LAK predicts that NiRu [R-3m] has a DOS within ~0.2 eV of E_F of 1.402 states/eV per atom and a mean Fermi speed of 3.311 10⁵ m/s.
BLYP gives Ag3CuNi2Sn2 [P-4m2] (ε_biax = +1.6% in the (001) plane, all other strains zero) (remark: doubtful: it relaxed to a cell whose proportions differ from the given one's by over 8%) a DOS within ~0.2 eV of E_F of 0.573 states/eV per atom, an E_strain of 5.109 meV per atom and a mean biaxial stress (tension positive) of 2.719 GPa.
PBE gives Ir2Co3 [Immm] (-2.25% biaxial strain in the (001) plane) a DOS within ~0.2 eV of E_F of 1.277 states/eV per atom, a spin polarisation in the vicinity of the Fermi level of -24.89 %, a largest atomic spin magnetic moment of 1.624 Bohr magnetons, an E_strain of 19.08 meV per atom and a mean biaxial stress (tension positive) of -10.81 GPa.
PBEsol gives HfNbW2Mo4 [P4/mmm] a DOS within ~0.2 eV of E_F of 0.573 states/eV per atom.
PBEsol gives CuTiO2 [R-3m] (ε_biax = +4.5% in the (0001) plane, all other strains zero) a DOS within ~0.2 eV of E_F of 0.758 states/eV per atom, a mean Fermi speed of 2.220 10⁵ m/s, an E_strain of 39.55 meV per atom and a mean biaxial stress (tension positive) of 11.77 GPa.
PBEsol predicts that Ni3Cu3Sn2 [Amm2] ((001)-plane biaxial strain: +2.4%) has a DOS within ~0.2 eV of E_F of 0.536 states/eV per atom, an E_strain of 10.46 meV per atom and a mean biaxial stress (tension positive) of 5.195 GPa.
LDA predicts that Bi2RuFeO6 [P4/mmm] has a DOS within ~0.2 eV of E_F of 0.521 states/eV per atom, a spin polarisation in the vicinity of the Fermi level of -38.83 % and a largest atomic spin magnetic moment of 3.020 Bohr magnetons.
PBE predicts that IrAg2CuAl2 [P-4m2] (remark: doubtful) has a DOS within ~0.2 eV of E_F of 0.346 states/eV per atom.
PBE gives ZrNbN2 [P-6m2] a DOS within ~0.2 eV of E_F of 0.374 states/eV per atom and a mean Fermi speed of 4.379 10⁵ m/s.
AM05 gives HgPbO3 [R32] ((0001)-plane biaxial strain: +2%) (remark: doubtful) a DOS within ~0.2 eV of E_F of 0.129 states/eV per atom.
PBE predicts that PbZn2PBi [P4mm] (remark: doubtful) has a DOS within ~0.2 eV of E_F of 0.407 states/eV per atom.
PBEsol predicts that Li2BC2 [I4/mmm] has a DOS within ~0.2 eV of E_F of 0.282 states/eV per atom.
PBE gives Cr2SbBi [P-6m2] a DOS within ~0.2 eV of E_F of 0.583 states/eV per atom, a mean Fermi speed of 4.168 10⁵ m/s, a spin polarisation in the vicinity of the Fermi level of 50.47 % and a largest atomic spin magnetic moment of 3.034 Bohr magnetons.
r²SCAN+rVV10 predicts that TiSnS4 [P2/m] (under an applied pressure of 4 GPa) has a DOS within ~0.2 eV of E_F of 0.116 states/eV per atom.
PBE gives TaBGe2 [R3m] a DOS within ~0.2 eV of E_F of 0.765 states/eV per atom and a mean Fermi speed of 5.169 10⁵ m/s.
PBE predicts that PdHfO3 [R-3] (+3% uniaxial strain along [0001], other dimensions held) has a DOS within ~0.2 eV of E_F of 1.105 states/eV per atom, an E_strain of 6.142 meV per atom and a uniaxial stress (tension positive) of 4.941 GPa.